According to transition-state theory on optB88-vdW//r2SCAN+rVV10, the reaction O-H* + RuO4 → O-RuO3(OH)* at a full inhibitor layer of butylphosphonic acid (bound by BuPO3H2 + OH* → PC4H10O3* + H2O; 3.4 per nm²), less one molecule per cell, on amorphous SiO2 film surface with an areal OH density of 4.1/nm² (1.45 nm² cell, gas at 10 Pa) (remark: not checked against measurements; an unconfirmed saddle; one patch of a glass that a learned potential made; the product can fall back, so it assumes a further step that takes 1 s; the slab has a lower form; with estimated vibrations) has a log10 of net reaction events per site per second at 150 °C, disregarding competing reactions of -18.5, a log10 of net reaction events per site per second at 250 °C, disregarding competing reactions of -17.3 and a log10 of net reaction events per site per second at 350 °C, disregarding competing reactions of -16.4.